Simulation summary

At the r2SCAN+rVV10 with HSE06 band edges level, Fm-3m CoSi2(110) on I-42m NiSi3P4(102) (remark: this method failed a lab check: a barrier's change between two metals on one substrate) shows an Ec − EF at the interface of 0.439 eV and an EF − Ev at the interface of 0.473 eV. At the r2SCAN+rVV10 level, Au(100)/NbO(100) shows a work of separation of 3.65 J/m², a shortest distance across the interface of 2.67 Å and a work function of Au minus that of NbO of 1.86 eV. According to r2SCAN, tetragonal SrLaN₄ [P4/mmm] has a ΔHf of -0.80 eV per atom. According to r2SCAN+rVV10, Nb₅Si₃(110)/hexagonal YSi₂(112̄0) has a work of separation of 3.31 J/m², a shortest distance across the interface of 2.47 Å and a work function of Nb₅Si₃ minus that of YSi₂ of 0.327 eV. At the r2SCAN+rVV10 level, monoclinic V₅C₂ [C2/c] shows a r2SCAN+rVV10 work of adhesion Wad with Mg(0001) of 2.72 J/m² and a r2SCAN+rVV10 wetting ratio with Mg(0001) of 1.921. According to r2SCAN+rVV10, a W₀.₇₅Mo₀.₂₅S₂/PtSeS van der Waals heterostructure has an interlayer adhesion energy of 16.0 meV/Å², a vertical distance between the layers of 3.36 Å and an interface dipole of -0.0421 eV. At the HSE06 with r2SCAN's spin-orbit shift level, a HfSeS/HfSe₂ van der Waals heterostructure shows a theoretical energy gap of HfSe₂ of 1.13 eV and a theoretical energy gap of HfSeS of 1.41 eV. At the r2SCAN+rVV10 level, MoSe₂(0001)/SrTiN₂(001) shows a work of separation of 0.517 J/m², a shortest distance across the interface of 3.36 Å and an interface dipole of 1.48 eV.